Simulation summary

Task: estimate the HSE06 result for a Si vacancy defect next to an interstitial H atom in 4H-silicon carbide (4H polytype, charge -1, spin 1, on the hexagonal site of Si, about C3v symmetry, nucleus: C with 4 Si at 1.88 to 1.90 Å, 2.97 Å from the atom with the most spin, mean of 6 alike).
Answer: isotropic ¹³C hyperfine coupling constant 6.24 MHz, dipolar part of the ¹³C hyperfine interaction, (A∥ − A_iso)/2 2.06 MHz, atomic spin population (Voronoi partitioning) 0.036 electrons, local s-channel spin population (PAW-sphere projection) 0.002 electrons and site-projected net spin of p character (PAW sphere) 0.021 electrons